{"compound": "VBrCl", "space_group": "P3m1", "method": "HSE06+D3(BJ)", "remark": "not the ground state", "bulk elastic modulus [GPa]": 30}
{"compound": "Cs2KAlH6", "space_group": "Fm-3m", "method": "DFT (PBEsol)", "bulk elastic modulus [GPa]": 24}
{"compound": "LaYCuZn", "space_group": "P4mm", "method": "HSE06 hybrid DFT", "bulk elastic modulus [GPa]": 55}
{"compound": "barium hexafluoropalladate(IV)", "space_group": "Fm-3m", "method": "DFT (PBEsol)", "bulk elastic modulus [GPa]": 45}
{"compound": "Al4PN3", "space_group": "Pm-3m", "method": "PET-OMat-S (machine-learned potential)", "bulk elastic modulus [GPa]": 173}
{"compound": "CsRb3TeHI", "space_group": "Imm2", "method": "DFT (PBEsol)", "bulk elastic modulus [GPa]": 12}
{"compound": "CsPbBiBr6", "space_group": "P312", "method": "DFT-LDA", "remark": "doubtful: it relaxed to a cell whose proportions differ from the given one's by over 8%", "bulk elastic modulus [GPa]": 15}
{"compound": "Ti3Ir2CuGaAl2", "space_group": "Amm2", "method": "DFT (PBEsol)", "bulk elastic modulus [GPa]": 178}
{"compound": "Ba2HfTaO6", "space_group": "Fm-3m", "method": "DFT (PBEsol)", "bulk elastic modulus [GPa]": 185}
{"compound": "K2NaTaO8", "space_group": "I-42m", "method": "MACE-MPA-0+D3(BJ) (machine-learned potential)", "remark": "doubtful: it relaxed to a cell whose proportions differ from the given one's by over 8%", "bulk elastic modulus [GPa]": 38}
{"compound": "Ba2Cu3P", "space_group": "Pmm2", "method": "PET-OMat-S (machine-learned potential)", "bulk elastic modulus [GPa]": 45}
{"compound": "TiGeO4", "space_group": "Pmc21", "method": "DFT (PBEsol)", "bulk elastic modulus [GPa]": 22}
{"compound": "Al8P7As", "space_group": "F-43m", "method": "PET-MAD-S 1.6+D3(BJ) (machine-learned potential)", "bulk elastic modulus [GPa]": 81}
{"compound": "Zr2MoSe3Te3", "space_group": "P3m1", "method": "rVV10", "bulk elastic modulus [GPa]": 35}
{"compound": "BaZn2MgSi2O8", "space_group": "P-3", "method": "SevenNet-l3i5 (machine-learned potential)", "bulk elastic modulus [GPa]": 110}
{"compound": "MgCd4Hg3Se8", "space_group": "P3m1", "method": "DFT (PBEsol)", "bulk elastic modulus [GPa]": 51}